Calculated properties

- NiAs-type ScTe: PBEsol+SOC calculated band-gap energy 0.00 eV
- tetragonal YbMnIn$_{5}$ in P4/mmm, No. 123: WC+SOC calculated band-gap energy 0.00 eV
- rhombohedral KCrF$_{6}$ in R$\bar{3}$, No. 148, moments aligned ↑↑↓: GGA-PBEsol calculated band-gap energy 0.00 eV
- orthorhombic TaRhCoPt in Pmmm, No. 47, uniaxial [001] strain of +1%, laterally clamped: LDA calculated band-gap energy 0.00 eV
- rhombohedral SnSi$_{7}$C$_{3}$Ge$_{5}$ in R3m, No. 160: HISS calculated band-gap energy 0.00 eV
- Ca2ZnS3 in P-3m1: BLYP calculated band-gap energy 2.35 eV
- hexagonal NbMnAl in P6$_{3}$/mmc, No. 194, opposite spins on successive (0001) layers: HISS calculated band-gap energy 0.00 eV
- rhombohedral Ba$_{2}$MgB$_{2}$O$_{6}$ in R$\bar{3}$m, No. 166: HSE06@PBE calculated band-gap energy 6.66 eV
- monoclinic In$_{2}$Ga$_{4}$PSb$_{5}$ in Cm, No. 8: r²SCAN (remark: doubtful: the gap is so narrow that the bands may be crossed or inverted) calculated band-gap energy 0.14 eV
- tetragonal Ru$_{2}$PtAl$_{3}$ in P4/mmm, No. 123, under 10 GPa pressure: rMGGAC calculated band-gap energy 0.00 eV
- rhombohedral CdMg$_{3}$S$_{2}$Te$_{2}$ in R3m, No. 160: HSE06 calculated band-gap energy 1.58 eV
- rhombohedral GaAl$_{3}$P$_{3}$As in R3m, No. 160, using the GaAl$_{3}$P$_{3}$Sb cell parameters: HSE06 calculated band-gap energy 2.08 eV